Calculated properties

| formula | system | functional | Ga-Sb Wiberg bond order (bond to the leaving group) | net atomic charge of the gallium centre from intrinsic atomic orbitals [e] | net atomic charge of the leaving Sb from IAO population analysis [e] |
|---|---|---|---|---|---|
| the intermediate in the aqueous oxidation of the Ga-Sb bond of GaCl2(H2O)-SbH2 (a cluster model of GaSb) by H2O2 | 3 further explicit waters, etchant at 1 mol/L, multistep oxidation; at this point: with the bond whole and no new group other than water on the metal after the oxidant has split | ωB97M-V/SMD//B3LYP-D4 | 0.69 | 0.80 | 1.13 |
| first transition state in the aqueous cleavage of the Ga-Sb bond of Ga(OH)2(H2O)-SbH2 (a cluster model of GaSb) by acid hydrolysis with H3O⁺ | 3 further explicit waters, etchant at 1 mol/L, hydrolysis; at this point: 3 H transfers | ωB97M-V/SMD//B3LYP-D4 | 0.84 | 1.10 | 0.43 |